DFT results

compound  symmetry  system  method  result  lab value
Ga₂O₃  P6₃/mmc  In on the Ga site (6-fold site), 1 out of 16  HSE06  calculated widest band gap in the vicinity of the Fermi level 3.808 eV; calculated occupied-unoccupied gap 3.808 eV  undoped Ga2O3 (monoclinic, C2/m): band gap = 4.9 eV
ScTe  P6₃/mmc  Mn on the Sc site, 1 out of 16  PBEsol  average DOS within approximately ±0.4 eV of the Fermi level 0.632 states/eV per atom; spin polarization near E_F -4.62 %; total spin moment m_s of the cell 4.471 Bohr magnetons; maximum spin magnetic moment on a single atom 3.922 Bohr magnetons  -
GaBP₂  P3m1  -  PBE0  calculated widest band gap in the vicinity of the Fermi level 1.674 eV; calculated occupied-unoccupied gap 1.674 eV  -
TiTaIr₂  P4/mmm  (110) slab, 8.2 Å thick layer  HSE06  calculated band-gap energy 0.00 eV  -